Computed values

bare W(110) slab, one impact of a neutral 5 eV Cl atom, normal incidence, aimed 0.1 Å from the topmost W atom, impact parameters 0.10 Å to top-layer W and 1.48 Å to W lying 2.1 Å below the top, slab temperature 0 K by r2SCAN molecular dynamics (remark: not checked against measurements; one trajectory, not a mean) → exit energy of the reflected Cl 2.40 eV, fraction of incident energy retained by the reflected Cl 48.0 %, angle between the outgoing direction of the reflected Cl and the surface normal 12 degrees, scattering angle θ of reflected chlorine (from the direction of incidence) 168 degrees